Simulation summary

formula  case  method  remark  result
underdense amorphous InGaZnO₄ of density 5.24 g/cm³  Zn atom (bonded to 4 O at 1.98 to 2.09 Å), quenched sample no. 2, free of defects  r²SCAN  such values missed their lab check; a learned potential made the glass  C_Q(⁶⁷Zn) 18.4 MHz; η (EFG) 0.28
amorphous InZnO_x (In/Zn = 1/3)  Zn atom (bonded to 4 O at 1.94 to 2.02 Å) (the 3rd highest in coupling of 3 such), quenched sample no. 4, free of defects  r2SCAN with semicore states  such values missed their lab check; a learned potential made the glass  C_Q(⁶⁷Zn) 15.1 MHz
amorphous GaZnO_x (Ga/Zn = 1/1)  Zn atom (bonded to 4 O; 3.08 Å from the defect) at an O vacancy holding one H (charge -1; as H on metal; the missing O was bonded to 2 Ga and 1 Zn; nearest metals Ga at 1.9 Å, Zn at 1.9 Å, Ga at 2.4 Å, Zn at 3.2 Å and Ga at 3.3 Å)  LAK on r2SCAN geometries  such values missed their lab check; a learned potential made the glass; metals trap two of the electrons, and in HSE06 such forms are almost never as stable as charge +1  C_Q(⁶⁷Zn) -21.5 MHz
amorphous In-Ga-Zn oxide (In:Ga:Zn = 1:3:6)  Zn atom (bonded to 4 O; 3.78 Å from the defect) at an O vacancy (charge +2; the missing O was bonded to 2 Ga and 2 Zn; nearest metals Zn at 2.4 Å, Ga at 2.4 Å, Zn at 2.5 Å, Ga at 3.0 Å and Zn at 3.1 Å)  LAK on r2SCAN geometries  such values missed their lab check; a learned potential made the glass  C_Q(⁶⁷Zn) 26.7 MHz
amorphous InGaZnO_x (In/Ga/Zn molar ratio 4/2/3)  Zn atom (bonded to 5 O; 3.22 Å from the defect) at interstitial H (charge +1; as a hydroxyl; nearest metals Ga at 2.3 Å, Zn at 2.4 Å, Ga at 2.8 Å, In at 3.1 Å and Zn at 3.2 Å)  LAK on r2SCAN geometries  such values missed their lab check; a learned potential made the glass  C_Q(⁶⁷Zn) -17.3 MHz
amorphous GaZnO_x (Ga/Zn = 1/2)  Zn atom (bonded to 4 O; 3.99 Å from the defect) at an O vacancy (charge 0; the missing O was bonded to 1 Ga and 3 Zn; nearest metals Zn at 1.5 Å, Ga at 1.7 Å, Zn at 2.0 Å, Zn at 3.1 Å and Zn at 3.2 Å)  HSE06 on r2SCAN geometries  such values missed their lab check; a learned potential made the glass  C_Q(⁶⁷Zn) -34.6 MHz
amorphous InGaZnO_x (In/Ga/Zn molar ratio 1/1/2)  Zn atom (bonded to 4 O; 2.74 Å from the defect) at interstitial H (charge -1; as H on metal; nearest metals Zn at 1.7 Å, Zn at 1.9 Å, In at 2.2 Å, Zn at 2.7 Å and Ga at 3.5 Å)  HSE06 on r2SCAN geometries  such values missed their lab check; a learned potential made the glass; usually not the lowest form at this charge  C_Q(⁶⁷Zn) 24.9 MHz
amorphous InGaZnO_x (In/Ga/Zn molar ratio 5/1/3)  Zn atom (bonded to 4 O at 1.86 to 2.10 Å), quenched sample no. 4, free of defects  r²SCAN  such values missed their lab check; a learned potential made the glass  C_Q(⁶⁷Zn) -28.2 MHz; η (EFG) 0.17